Computed values

amorphous HfO2 on amorphous SiO2, Hf atom (bonded to 5 O at 1.94 to 2.15 Å; 2.2 Å from the defect's centre; 0.8 Å into the amorphous HfO2 from the interface) at an O vacancy (charge +1; spin moment 1 μB; 2.7 Å into the amorphous HfO2 from the interface) in a stack by PBEsol ΔSCF on HSE06 geometries (remark: atoms' shifts narrowly missed their lab check; one small model of the interface; includes a wider rearrangement of the stack; includes a move of the unpaired electrons, which photoemission may not show; the frozen core made Hf's shifts 21% too large in test molecules) -> final-state component of the Hf 4f CLS vs. the same atom in the defect-free cell -0.46 eV